First-principles data

Ta(NH3)F3(ads) → Ta(NH2)F3(ads) + H(ads) on ε-TaN(10-11) (N termination) by RPBE//rev-vdW-DF2 (remark: this method puts whole depositions too far uphill) → reaction energy (each species adsorbed separately) -1.47 eV
non-crystalline SiO2 with 4.1 surface OH groups per square nanometer, reaction O-H* + HfCpCl3 → O-Hf(C5H5)Cl2* + HCl (HfCpCl3 = trichloro(cyclopentadienyl)hafnium) at a full inhibitor layer of acetic acid (bound by AcOH + OH* → C2H3O2* + H2O; 3.4 per nm²), 1.45 nm² surface unit cell by HSE06-D3(BJ)//r2SCAN+rVV10 (remark: not checked against measurements; one patch of a glass that a learned potential made; the separated products may be too high; the slab has a lower form) → reaction energy (from the separated reactants to the separated products) 0.32 eV
Langmuir–Hinshelwood step WBr* + H* → W* + HBr* on Si-terminated tetragonal WSi2(112) by r2SCAN+rVV10//rev-vdW-DF2 (remark: this method puts whole depositions too far uphill) → reaction energy (each species adsorbed separately) 3.16 eV
the reaction CH2N* → HCN* + H* on Mo(321) by r2SCAN+rVV10//rev-vdW-DF2 (remark: not checked against measurements) → reaction energy (each species adsorbed separately) -0.50 eV
surface dissociation step SiCl2F2* + * → SiClF2* + Cl* on Ni/Si-terminated NiSi(111) by RPBE//rev-vdW-DF2 (remark: not checked against measurements) → reaction energy (each species adsorbed separately) -1.18 eV
the reaction NH3* + I* → NH2* + HI* on Mo/N-terminated β-Mo2N(001) by rev-vdW-DF2 (remark: not checked against measurements; the program warned about an electronic state) → reaction energy (each species adsorbed separately) 2.10 eV
the reaction Si3H8* + Cl* → SiH3SiH2SiH2* + HCl* on Ni-terminated δ-Ni2Si(100) (axes b < a < c) by RPBE//rev-vdW-DF2 (remark: not checked against measurements; an adsorbate has partly split) → reaction energy (each species adsorbed separately) 0.29 eV
*SiF3N(CH3)2 → *SiF2N(CH3)2 + *F on NiSi2(111) (Si-terminated) by rev-vdW-DF2 (remark: not checked against measurements) → reaction energy (each species adsorbed separately) -0.47 eV
reaction Ir(C2H4)2(acac)* + O* → Ir(C2H4)2* + CH3C(O)2CHC(CH3)O* on Ir(111), acac: acetylacetonate by r2SCAN+rVV10//rev-vdW-DF2 (remark: this method puts whole depositions too far uphill) → reaction energy (each species adsorbed separately) -0.46 eV
*SiH2F2 → *SiHF2 + *H on TaSi2(10-12) (Si-terminated) by rev-vdW-DF2 (remark: not checked against measurements) → reaction energy (each species adsorbed separately) -0.22 eV
H/Si(100)-(2×1) with H-Si-Si-H dimers, etch step H(g) → H (on the site's neighbour Si), with none of the surface's bonds parted (the first reaction of H• near the Si-Si back bond of (*O)(*Si)(*SiH)SiH; O inserted in one of its back bonds), 1.18 nm² supercell by HSE06-D3(BJ)//r2SCAN+rVV10 (remark: not checked against measurements) → reaction energy (from the separated reactants to the product) -0.77 eV
H-precovered 4H-SiC(0001) surface with bilayer steps, bare only where the reaction needs open sites, reaction Br* + H* → HBr(g) (recombinative desorption) at an atom of a step's edge and a top atom bonded to it (C-Br and Si-H), surface cell area 2.62 nm² by HSE06-D3(BJ)//r2SCAN+rVV10 with a ωB97M-V cluster correction (remark: not checked against measurements) → reaction energy (to the separated products) 2.07 eV
the reaction CNH2* → NH2* + C* on Co/Si-terminated CoSi(100) by r2SCAN+rVV10//rev-vdW-DF2 (remark: not checked against measurements; the surface itself rearranges; the energy of spin polarization is rev-vdW-DF2's; the slab's lower magnetic state isn't used) → reaction energy (each species adsorbed separately) -0.05 eV
reaction AlH2(N(CH3)2)* → AlH2* + N(CH3)2* on Al-terminated θ-CuAl2(001) by optB88-vdW//rev-vdW-DF2 (remark: this method puts whole depositions too far uphill) → reaction energy (each species adsorbed separately) 0.50 eV
amorphous Al2O3 with 7.2 OH per nm², reaction O-H* + HfCl4 → O-HfCl3* + HCl, 1.11 nm² cell by r2SCAN+rVV10 (remark: not checked against measurements; one patch of a glass that a learned potential made; other bonds change too; the slab has a lower form) → reaction energy (from the separated reactants to the adsorbed products) -1.71 eV, reaction energy (from the separated reactants to the separated products) -1.43 eV, desorption energy of the gaseous product 0.29 eV
reaction Ti(N(CH3)2)2Cl2* → Ti(N(CH3)2)Cl2* + N(CH3)2* on Si-terminated C54-TiSi2(111) precovered with 17.6 Si per nm², 1.36 nm² surface supercell by r2SCAN+rVV10//rev-vdW-DF2 (remark: this method puts whole depositions too far uphill; the surface itself rearranges; the layer rearranges into a lower form than its reference; the layer has a lower arrangement that the search missed; the search may have missed a lower arrangement of the layer) → reaction energy (each species adsorbed separately) -1.66 eV
otherwise clean Si(001)-2×1, with its top three layers of Ge, reaction H* + H* → H2(g) (recombinative desorption) at the two atoms of one dimer (Ge-H and Ge-H), 2.36 nm² cell by HSE06-D3(BJ)//r2SCAN+rVV10 (remark: not checked against measurements; other bonds change too; the surface rearranged as it relaxed) → reaction energy (to the separated products) 1.17 eV, reaction energy (to the adsorbed products, before desorption) 1.06 eV, desorption energy of the gaseous product 0.11 eV
loss of one H atom from adsorbed CH3CH2CH2CH2 to the Rh(211) surface, leaving CH3CH2CH2CH* and H* by RPBE//rev-vdW-DF2 (remark: not checked against measurements) → reaction energy (each species adsorbed separately) -0.17 eV
reaction Ru(C2H5)Cp(CO)2* → Ru(CH3CH)Cp(CO)2* + H* on Ru(0001) by optB88-vdW//rev-vdW-DF2 (remark: this method puts whole depositions too far uphill) → reaction energy (each species adsorbed separately) -0.48 eV
Cu2O(100) with bridging OH at an areal density of 5.6/nm², standing in for copper's native oxide, reaction O-H* + MoCp2H2 → O-MoH(C5H5)2* + H2 (MoCp2H2 = bis(cyclopentadienyl)dihydridomolybdenum), 1.43 nm² surface unit cell by r2SCAN+rVV10 (remark: not checked against measurements) → reaction energy (from the separated reactants to the separated products) -0.35 eV
non-crystalline HfSiO4, reaction Hf-O + HCl → Hf-Cl + H-O of one molecule with one Hf-O bond, search over bonds of this kind, lowest result by r2SCAN on r2SCAN+rVV10 geometries (remark: the same calculation in r2SCAN+rVV10 missed its lab check on reaction energies; a learned potential made the glass; the search is unsure in glasses with a metal; the attacked bond doesn't fully break) → reaction energy (from the free gas and the empty glass, negative if favourable) -1.11 eV
clean (10-10) facet of wurtzite-structure ZnO, ligand transfer O* + PCl3 → O-PCl2* + Cl*, which hands Cl to a top Zn atom (originally bonded to 3 O), surface unit cell of 1.34 nm² by r2SCAN+rVV10 (remark: not checked against measurements) → reaction energy (from the separated reactants to the product) -2.97 eV
non-crystalline TiO2 with 4.1 surface OH groups per square nanometer, reaction O-[C4H12NSi]* + Hf(NMe2)4 → O-Hf(NMe2)3* + [C4H12NSi]NMe2* (Hf(NMe2)4 = tetrakis(dimethylamido)hafnium) at a full inhibitor layer of bis(dimethylamino)dimethylsilane (bound by SiMe2(NMe2)2 + H* → SiC4H12N* + C2H7N; 2.0 per nm²), less one molecule per cell,, 1.46 nm² surface unit cell by rev-vdW-DF2//r2SCAN+rVV10 (remark: not checked against measurements; one patch of a glass that a learned potential made) → reaction energy (from the separated reactants to the adsorbed products) -1.04 eV
non-crystalline InGaZnO4, reaction Ga-O + HF → Ga-F + H-O of one molecule with one Ga-O bond, averaged over 3 representative bonds by r2SCAN on r2SCAN+rVV10 geometries (remark: the same calculation in r2SCAN+rVV10 missed its lab check on reaction energies; a learned potential made the glass; the search is unsure in glasses with a metal; many such bonds gave no path; at some sites the attacked bond doesn't fully break; at some sites it includes a lasting rearrangement of the glass) → reaction energy (from the free gas and the empty glass, negative if favourable) -0.26 eV
loss of one F atom from adsorbed SiF2 to the W(110) surface, leaving SiF* and F* by optB88-vdW//rev-vdW-DF2 (remark: not checked against measurements) → reaction energy (each species adsorbed separately) -0.38 eV
amorphous Si2N2O substrate exposing 1.7 NH2, 3.4 OH and 3.4 NH sites per square nanometer, reaction N-H* + PH3 → N-PH2* + H2, 1.18 nm² surface unit cell by HSE06-D3(BJ)//r2SCAN+rVV10 (remark: not checked against measurements; its edge-sharing tetrahedra may be unusually reactive; one patch of a glass that a learned potential made; the slab has a lower form) → reaction energy (from the separated reactants to the adsorbed products) 0.19 eV, reaction energy (from the separated reactants to the separated products) 0.28 eV, desorption energy of the gaseous product 0.09 eV
bare TiN(100), reaction [C4H9S]* + WF6 → F* + [C4H9S]WF5 at a full inhibitor layer of butanethiol (bound by BuSH → C4H9S* + ½ H2; 5.6 per nm²), less one molecule per cell,, 1.78 nm² cell by optB88-vdW//r2SCAN+rVV10 (remark: not checked against measurements; other bonds change too; the reference layer relaxed to a lower form) → reaction energy (from the separated reactants to the separated products) 0.52 eV
non-crystalline HfO2 with 6.7 surface OH groups per square nanometer, reaction Hf(NEtMe)4 → HfC12H32N4(H)* (in which the surface's O-H bond parts, with what it took from the surface in brackets; Hf(NEtMe)4 = tetrakis(ethylmethylamido)hafnium) at a full inhibitor layer of (dimethylamino)trimethylsilane (bound by SiMe3(NMe2) + H* → SiC3H9* + C2H7N; 2.5 per nm²), 1.19 nm² surface unit cell by ωB97M-V//r2SCAN+rVV10 (remark: not checked against measurements; a product has no bond to the surface, and might desorb; one patch of a glass that a learned potential made) → reaction energy (from the separated reactants to the adsorbed products) -0.77 eV
surface dissociation step RhH(PF3)4* + * → Rh(PF3)4* + H* on Al/Rh-terminated RhAl(110) by optB88-vdW//rev-vdW-DF2 (remark: this method puts whole depositions too far uphill) → reaction energy (each species adsorbed separately) -1.25 eV
loss of one H atom from adsorbed CH3C(CH2)CH3 to the Cu(111) surface, leaving CH3C(CH2)CH2* and H* by rev-vdW-DF2 (remark: not checked against measurements) → reaction energy (each species adsorbed separately) 0.46 eV
model native oxide of W: a-WO3, 4.1 OH nm⁻², reaction Hf(MeCp)2Me(OMe) → Hf(MeCp)2(OMe)* + Me* (Hf(MeCp)2Me(OMe) = methoxo(methyl)bis(methylcyclopentadienyl)hafnium), 1.46 nm² surface unit cell by optB88-vdW//r2SCAN+rVV10 (remark: not checked against measurements; one patch of a glass that a learned potential made) → reaction energy (from the separated reactants to the adsorbed products) -2.07 eV
Si32C16O48H32 model of organosilicate glass (SiCOH) in which one bridge in four is CH2, reaction Si-O + HCl → Si-Cl + H-O of one molecule with one Si-O bond, one bond chosen for a low TS, 1.63 Å long, coordination 3 O + 1 C at the attacked Si and 2 Si at the leaving O, angle at that O 130° by PBE0-D3(BJ) on r2SCAN+rVV10 geometries (remark: the same calculation in r2SCAN+rVV10 missed its lab check on reaction energies; the glass is a bond-switching model; the attacked bond doesn't fully break) → reaction energy (from the free gas and the empty glass, negative if favourable) 0.53 eV